Calculations on gaseous TiCpCl3 (10 Pa in 100 Pa of N2) with unimolecular rate theory on ωB97M-V//PBE0-D3(BJ) (remark: this method missed its lab check on main-group rates; unsure, as CCSD(T) disagrees) yield a log10 of the upper-bound overall first-order rate of one-step unimolecular decomposition in s⁻¹ at 100 °C of -20.8, a log10 of the upper-bound overall first-order rate of one-step unimolecular decomposition in s⁻¹ at 200 °C of -12.3, a log10 of the upper-bound overall first-order rate of one-step unimolecular decomposition in s⁻¹ at 300 °C of -6.8, a log10 of the upper-bound overall first-order rate of one-step unimolecular decomposition in s⁻¹ at 400 °C of -3.0 and a lower bound on decomposition temperature T<sub>dec</sub>, defined by a total one-step unimolecular rate of 0.01 s⁻¹ of 430 °C. With unimolecular rate theory on r²SCAN-D4//PBE0-D3(BJ), we obtain for gaseous BBr3 (10 Pa in 100 Pa of N2) (remark: the same calculation in ωB97M-V missed its lab check on main-group rates) a log10 of the upper-bound overall first-order rate of one-step unimolecular decomposition in s⁻¹ at 100 °C of -41.6, a log10 of the upper-bound overall first-order rate of one-step unimolecular decomposition in s⁻¹ at 200 °C of -30.2, a log10 of the upper-bound overall first-order rate of one-step unimolecular decomposition in s⁻¹ at 300 °C of -22.8 and a log10 of the upper-bound overall first-order rate of one-step unimolecular decomposition in s⁻¹ at 400 °C of -17.7. With unimolecular rate theory on r²SCAN-D4//PBE0-D3(BJ), we obtain for gaseous NbCl4 (10 Pa in 100 Pa of N2) (remark: the same calculation in ωB97M-V missed its lab check on main-group rates) a log10 of the upper-bound overall first-order rate of one-step unimolecular decomposition in s⁻¹ at 100 °C of -40.8, a log10 of the upper-bound overall first-order rate of one-step unimolecular decomposition in s⁻¹ at 200 °C of -28.7, a log10 of the upper-bound overall first-order rate of one-step unimolecular decomposition in s⁻¹ at 300 °C of -21.0 and a log10 of the upper-bound overall first-order rate of one-step unimolecular decomposition in s⁻¹ at 400 °C of -15.7. Calculations on gaseous CHCCHCCF2 (10 Pa in 100 Pa of N2) with unimolecular rate theory on ωB97M(2)//PBE0-D3(BJ) (remark: the same calculation in ωB97M-V missed its lab check on main-group rates; faster routes may be missing) yield a log10 of the upper-bound overall first-order rate of one-step unimolecular decomposition in s⁻¹ at 100 °C of -31.5, a log10 of the upper-bound overall first-order rate of one-step unimolecular decomposition in s⁻¹ at 200 °C of -21.2, a log10 of the upper-bound overall first-order rate of one-step unimolecular decomposition in s⁻¹ at 300 °C of -14.6, a log10 of the upper-bound overall first-order rate of one-step unimolecular decomposition in s⁻¹ at 400 °C of -9.9 and a lower bound on decomposition temperature T<sub>dec</sub>, defined by a total one-step unimolecular rate of 0.01 s⁻¹ of 675 °C. Calculations on gaseous Ir(MeCp)(chd) (10 Pa in 100 Pa of N2, chd: 1,3-cyclohexadiene) with unimolecular rate theory on r²SCAN-D4//PBE0-D3(BJ) (remark: the same calculation in ωB97M-V missed its lab check on main-group rates; faster routes may be missing) yield a log10 of the upper-bound overall first-order rate of one-step unimolecular decomposition in s⁻¹ at 100 °C of -30.2, a log10 of the upper-bound overall first-order rate of one-step unimolecular decomposition in s⁻¹ at 200 °C of -19.7, a log10 of the upper-bound overall first-order rate of one-step unimolecular decomposition in s⁻¹ at 300 °C of -12.8, a log10 of the upper-bound overall first-order rate of one-step unimolecular decomposition in s⁻¹ at 400 °C of -7.9 and a lower bound on decomposition temperature T<sub>dec</sub>, defined by a total one-step unimolecular rate of 0.01 s⁻¹ of 585 °C. Calculations on gaseous NbF5 (10 Pa in 100 Pa of N2) with unimolecular rate theory on PBE0-D3(BJ) (remark: the same calculation in ωB97M-V missed its lab check on main-group rates; faster routes may be missing) yield a log10 of the upper-bound overall first-order rate of one-step unimolecular decomposition in s⁻¹ at 100 °C of -52.6, a log10 of the upper-bound overall first-order rate of one-step unimolecular decomposition in s⁻¹ at 200 °C of -37.7, a log10 of the upper-bound overall first-order rate of one-step unimolecular decomposition in s⁻¹ at 300 °C of -28.0 and a log10 of the upper-bound overall first-order rate of one-step unimolecular decomposition in s⁻¹ at 400 °C of -21.2. With unimolecular rate theory on PBE0-D3(BJ), we obtain for gaseous Rh(Me-amd)(CO)2 (10 Pa in 100 Pa of N2, Me-amd: N,N'-dimethylacetamidinate) (remark: the same calculation in ωB97M-V missed its lab check on main-group rates) a log10 of the upper-bound overall first-order rate of one-step unimolecular decomposition in s⁻¹ at 100 °C of -13.4, a log10 of the upper-bound overall first-order rate of one-step unimolecular decomposition in s⁻¹ at 200 °C of -6.7, a log10 of the upper-bound overall first-order rate of one-step unimolecular decomposition in s⁻¹ at 300 °C of -2.4, a log10 of the upper-bound overall first-order rate of one-step unimolecular decomposition in s⁻¹ at 400 °C of 0.6 and a lower bound on decomposition temperature T<sub>dec</sub>, defined by a total one-step unimolecular rate of 0.01 s⁻¹ of 310 °C. With unimolecular rate theory on ωB97M(2)//PBE0-D3(BJ), we obtain for gaseous CH3C(CH2)NC(CH3)NCCH2 (10 Pa in 100 Pa of N2) (remark: the same calculation in ωB97M-V missed its lab check on main-group rates; faster routes may be missing) a log10 of the upper-bound overall first-order rate of one-step unimolecular decomposition in s⁻¹ at 100 °C of -13.4, a log10 of the upper-bound overall first-order rate of one-step unimolecular decomposition in s⁻¹ at 200 °C of -6.4, a log10 of the upper-bound overall first-order rate of one-step unimolecular decomposition in s⁻¹ at 300 °C of -1.8, a log10 of the upper-bound overall first-order rate of one-step unimolecular decomposition in s⁻¹ at 400 °C of 1.4 and a lower bound on decomposition temperature T<sub>dec</sub>, defined by a total one-step unimolecular rate of 0.01 s⁻¹ of 295 °C.